First-principles data

H_i in the interfacial region of Si2N2O on Si(001), 1.0 Å into Si from interface 1, 1 Si bonds at q = +1, 1 Si bonds at q = -1 | TASK (remark: one site in one model; includes a wider rearrangement of the stack; its depth differs with its charge; the same calculation in HSE06 missed its lab check) | effective correlation energy U for defect charge q = 0 -2.17 eV
interstitial-type H defect near the boundary of non-crystalline La2O3 on non-crystalline SiO2, amorphous La2O3 layer, 5.3 Å away from interface 2, bonded to 1 oxygen when the charge is +1 and to 3 lanthanum when it is -1 | HISS (remark: one site in one model; the H stays a proton, with its electrons on the stack's own atoms; not converged with the cell's size; the same calculation in HSE06 missed its lab check) | effective correlation energy U for defect charge q = 0 -1.87 eV